First-principles data

| formula | system | functional | remark | Arrhenius E_des for intact molecular desorption at 250 °C [eV] | common logarithm of k_des in s⁻¹ for the molecularly adsorbed species leaving intact at 150 °C | common logarithm of k_des in s⁻¹ for the molecularly adsorbed species leaving intact at 250 °C | common logarithm of k_des in s⁻¹ for the molecularly adsorbed species leaving intact at 350 °C |
|---|---|---|---|---|---|---|---|
| a-SiO2 with a surface OH coverage of 4.1 per nm² | bis(cyclopentadienyl)ruthenium adsorbed on a full inhibitor layer of (dimethylamino)trimethylsilane (bound by SiMe3(NMe2) + H* → SiC3H9* + C2H7N; 2.8 per nm²), less one molecule per cell,, 1.45 nm² cell | transition-state theory on ωB97M-V//r2SCAN+rVV10 | not checked against measurements; one patch of a glass that a learned potential made; the slab has a lower form; with estimated vibrations | 0.66 | 8.4 | 9.9 | 10.9 |